r²SCAN predicts that Cu2PSe4 [I-42m] has a calculated band gap of 0.00 eV.